Calculated properties

Task: estimate the PBE0-D3(BJ)//ωB97X-D3(BJ) result for the reaction LaCl3(CO)(g) + e⁻ → LaCl2(CO)⁻(g) + Cl(g) (remark: not checked against measurements).
Answer: thermochemical threshold E_th(0 K) 3.46 eV

Q: What does r2SCAN-D4//ωB97X-D3(BJ) give for the gas-phase dissociative ionization e⁻ + MnCp(CO)(NH3) → MnCp(NH3) + CO⁺ + 2 e⁻ (remark: not checked against measurements; a ground state's spin is unsure)?
A: The thermochemical threshold E_th(0 K) is 15.55 eV.

Task: estimate the r2SCAN-D4//ωB97X-D3(BJ) result for the gas-phase dissociative electron attachment e⁻ + VPhCl3 → VPhCl2 + Cl⁻ (remark: not checked against measurements).
Answer: thermochemical threshold E_th(0 K) 0.18 eV

Q: What does B2GP-PLYP-D3(BJ)//ωB97X-D3(BJ) give for the gas-phase dissociative ionization e⁻ + PMe2(NiPr2) → PMe2⁺ + NiPr2 + 2 e⁻ (remark: not checked against measurements)?
A: The thermochemical threshold E_th(0 K) is 10.81 eV.

Q: What does CCSD(T)//ωB97X-D3(BJ) give for the gas-phase dissociative electron attachment e⁻ + HiPr-fmd → iPr-fmd⁻ + H (parent molecule: N,N'-diisopropylformamidine) (remark: not checked against measurements)?
A: The thermochemical threshold E_th(0 K) is 2.04 eV.

Q: What does r2SCAN-D4//ωB97X-D3(BJ) give for the gas-phase ion-pair formation e⁻ + PdH(hfac) → Pd(hfac)⁺ + H⁻ + e⁻ (hfac: hexafluoroacetylacetonato) (remark: not checked against measurements)?
A: The thermochemical threshold E_th(0 K) is 10.01 eV.

Task: estimate the PBE0-D3(BJ)//ωB97X-D3(BJ) result for the gas-phase ion-pair formation e⁻ + MnCp(CO)(N2) → MnCp(N2)⁻ (as loosely held pieces) + CO⁺ + e⁻ (remark: not checked against measurements; a ground state's spin is unsure).
Answer: thermochemical threshold E_th(0 K) 14.39 eV

Task: estimate the CCSD(T)//ωB97X-D3(BJ) result for the gas-phase dissociative ionization e⁻ + LaCl2(NEtMe) → LaCl(NEtMe) + Cl⁺ + 2 e⁻ (remark: not checked against measurements).
Answer: thermochemical threshold E_th(0 K) 18.27 eV

Q: What does r2SCAN-D4//ωB97X-D3(BJ) give for the gas-phase dissociative ionization e⁻ + HfH(NMe2)3 → HfH(NMe2)2 + NMe2⁺ (rearranged) + 2 e⁻ (remark: not checked against measurements)?
A: The thermochemical threshold E_th(0 K) is 10.02 eV.

Q: What does CCSD(T)//ωB97X-D3(BJ) give for the reaction TiCl4(AsH3)(g) + e⁻ → TiCl4⁺(g) + AsH3(g) + 2e⁻ (remark: not checked against measurements; some of this molecule's thresholds have a large triples correction)?
A: The thermochemical threshold E_th(0 K) is 11.40 eV.

Task: estimate the B2GP-PLYP-D3(BJ)//ωB97X-D3(BJ) result for the gas-phase ion-pair formation e⁻ + Mo(C2Me2)(CO)5 → Mo(CO)5⁻ + MeC≡CMe⁺ + e⁻ (C2Me2: 2-butyne) (remark: not checked against measurements).
Answer: thermochemical threshold E_th(0 K) 8.61 eV

Task: estimate the CCSD(T)//ωB97X-D3(BJ) result for the gas-phase dissociative electron attachment e⁻ + Pt(MeCp) → Pt + MeCp⁻ (remark: not checked against measurements; a ground state's spin is unsure).
Answer: thermochemical threshold E_th(0 K) 1.05 eV

Task: estimate the ωB97M-V//ωB97X-D3(BJ) result for the gas-phase dissociative electron attachment e⁻ + RhCp(NCMe) → Rh(NCMe) + Cp⁻ (NCMe: acetonitrile) (remark: not checked against measurements).
Answer: thermochemical threshold E_th(0 K) 1.57 eV